Computed values

Formula; Symmetry; Case; measured; Method; Remark; Result
Ag3Al; Pm-3m; on the lattice of Ag3In; unstrained Ag3Al (P4332): resistivity 36.4 μΩ cm (298 K); r2SCAN; -; resistivity at 300 K 11 μΩ cm
Ni2ScGe2; I4/mmm; -; -; r2SCAN; -; volume 15 Å³/atom
Mg2CdZnSe4; Cm; +1.6% biaxial strain in the (001) plane; -; MACE-MPA-0 (machine-learned potential); -; "energy relative to the unstrained cell 2.795 meV/atom; mean in-plane stress, positive in tension 1.020 GPa"
Ti2HfNi; P4/mmm; -; -; HSE06; -; "density of states within about 0.2 eV of the Fermi level 0.712 states/eV per atom; mean Fermi velocity 3.100 10⁵ m/s; shear modulus (Hill average) 60.36 GPa; Young's modulus (Hill average) 157.3 GPa; elastic constant C11 239.6 GPa; elastic constant C12 78.78 GPa"
SnSi2; I-4m2; at 2 GPa; -; HSE12; -; calculated band gap 1.0 eV
AuCu5Sn2; I4/mmm; -; -; MACE-MPA-0 (machine-learned potential); -; volume 15 Å³/atom
Ta4Nb3; I4/mmm; -; -; MACE-MPA-0 (machine-learned potential); -; "shear modulus (Hill average) 23.09 GPa; Young's modulus (Hill average) 66.39 GPa; elastic constant C11 232.5 GPa; elastic constant C12 151.6 GPa; elastic constant C13 150.8 GPa; elastic constant C33 232.1 GPa"
CuCoP; P4/nmm; -; -; PBEsol; -; "density of states within about 0.2 eV of the Fermi level 0.766 states/eV per atom; spin polarisation near the Fermi level 4.42 %; largest spin moment on one atom 0.116 μB"
LiHfRhSn; F-43m; -; -; PBEsol on HSE06 bands+SOC; -; "electron mobility at 300 K (mean over directions) 12.79 cm²/(V s); hole mobility at 300 K (mean over directions) 88.34 cm²/(V s)"
CsCdTlCl6; P312; -0.75% biaxial strain in the (0001) plane; -; rev-vdW-DF2; -; volume 35 Å³/atom
Hf2GaPb3; P-4m2; at 3 GPa; -; r2SCAN; -; "lattice constant a 4.057 Å; lattice constant c 8.419 Å; density 12.56 g/cm³; mean distance to the nearest neighbour 2.926 Å; mean distance from the Pb site to its first shell of neighbours 3.176 Å"
PdCu4Sb; F-43m; at 12 GPa; -; HSE06; -; calculated band gap 0.0 eV
PbSi3CGe3; Amm2; +0.75% biaxial strain in the (010) plane; -; r2SCAN; -; lowest optical phonon at the zone centre (negative if imaginary) 52.33 cm⁻¹
Al4P3As; R3m; -0.5% biaxial strain in the (0001) plane; -; r2SCAN; -; "lattice constant a 3.885 Å; lattice constant c 38.36 Å; density 2.739 g/cm³; mean distance to the nearest neighbour 2.376 Å; shortest distance from P to its first shell of neighbours 2.368 Å; longest distance from P to its first shell of neighbours 2.376 Å"
CsI3; R-3m; -; -; AFQMC; -; cohesive energy 2.157 eV/atom
ThOsH6; R-3m; at 4 GPa; -; PBEsol0; -; calculated smallest direct gap 4.425 eV
BeZn2CdSeTe3; Pm; -; -; r2SCAN; -; volume 27 Å³/atom
Pt3SSe5; P3m1; -; -; rVV10; -; formation energy -0.4 eV/atom
K2ThPbSeS3; Pm; -; -; PBEsol+SOC; -; calculated smallest direct gap 1.999 eV
In3GaAl3P7; R3m; -; -; PET-MAD-S 1.6 (machine-learned potential); -; "lowest optical phonon at the zone centre (negative if imaginary) 36.16 cm⁻¹; mean lattice thermal conductivity at 300 K 26.31 W/(m K); lattice thermal conductivity across the c axis at 300 K 31.18 W/(m K); lattice thermal conductivity along the c axis at 300 K 16.55 W/(m K); mean lattice thermal conductivity at 300 K with a single isotope of each element 26.53 W/(m K)"
NiCuTe; F-43m; -; -; WC; -; volume 16 Å³/atom
CO2; P42/mnm; at 2 GPa; -; HSE06+D3; doubtful: two programs disagree under rVV10; change in volume -14.83 %
B1 CaTe; -; -; -; LDA; -; "shear modulus (Hill average) 27.98 GPa; Young's modulus (Hill average) 69.47 GPa; elastic constant C11 105.9 GPa; elastic constant C12 14.18 GPa; elastic constant C44 19.88 GPa; Poisson's ratio (Hill average) 0.241"
CaAs2; C2/m; -; -; HSE06; doubtful: it includes the strain energy of another functional's geometry; formation energy -0.7 eV/atom
TaNb7; P4/mmm; on the lattice of TaW7; -; HSE06; without LO-TO splitting; highest zone-center phonon 257 cm-1
Zn4Se3Te; Cm; -; -; Stillinger-Weber (force field); -; bulk modulus 74 GPa
TaNb2Se6H3; Cm; -; -; HSE06+D3(BJ); without LO-TO splitting; highest zone-center phonon 1395 cm-1
AgCuCdGeS4; I-4; -; -; r2SCAN+rVV10; -; calculated band gap 0.7 eV
ZrSSe; Pnma; -; -; r2SCAN; -; formation energy -1.6 eV/atom
Ba2SiGeO6; P21; -; -; MACE-MPA-0 (machine-learned potential); -; volume 17 Å³/atom
MgZnSeS; P1; on the lattice of MgCdSeS; -; PET-MAD-S 1.6 (machine-learned potential); without LO-TO splitting; highest zone-center phonon 301 cm-1
YSc2InN4; P4/mmm; -; -; SOGGA; -; bulk modulus 191 GPa